First-principles data

The reaction Si-N + H2 → Si-H + H-N of one molecule with one Si-N bond in Hf2Si2O5N2 in the amorphous state (lowest found in a search over such bonds) was studied in PBE0-D3(BJ) on r2SCAN+rVV10 geometries (remark: barely checked against measurements; a learned potential made the glass; probably about 0.2 eV too low, to judge by coupled cluster on molecules; the search is unsure in glasses with a metal; the attacked bond doesn't fully break; a higher saddle may lie on the way), where its barrier height ΔE‡ relative to the infinitely separated molecule and glass equals 1.24 eV.

gaseous CoCl (name: cobalt monochloride) was studied in G0W0@ωB97X-D3(BJ)//ωB97X-D3(BJ) (remark: not checked against measurements), where its binding energy of occupied level 1, counted from the highest, with levels of like energy grouped equals 8.1 eV, its binding energy of occupied level 2, counted from the highest, with levels of like energy grouped equals 8.9 eV, its binding energy of occupied level 3, counted from the highest, with levels of like energy grouped equals 9.7 eV, its binding energy of occupied level 4, counted from the highest, with levels of like energy grouped equals 10.0 eV, its binding energy of occupied level 5, counted from the highest, with levels of like energy grouped equals 10.8 eV and its binding energy of occupied level 6, counted from the highest, with levels of like energy grouped equals 10.8 eV.